First-principles data

rhombohedral Ag1 F6 Na2 Tl1 (space group R3), Sn on the Tl site, 1 out of 4 by WC (remark: doubtful) -> calculated maximum gap around the Fermi energy 0.850 eV
tetragonal Al1 Pd2 Pt1 (space group I4/mcm) by DFT-r2SCAN -> cell parameter a 5.390 Å, c lattice constant 8.020 Å, crystallographic density Dx 12.40 g/cm3, mean nearest-neighbour (NN) spacing 2.567 Å, separation of the closest pair of atoms 2.524 Å
ε-indium monoselenide, Ru on the Se site (site 1 of 2), 1 out of 16 by rVV10 (remark: doubtful: the moment doesn't fit the electron count, so bands are partly filled on this k-mesh) -> total spin magnetic moment of the cell 0.671 μB, largest single-site spin moment (m_max) 0.940 μB
trigonal C6 Nb1 Ta4 Ti1 (space group P3m1), neutral vacancy on the Ta sublattice (site 3 of 4), 48-site supercell, all Δμ = 0 relative to the elemental phases by PET-MAD-S 1.6 (machine-learned potential) -> ΔEf 4.0 eV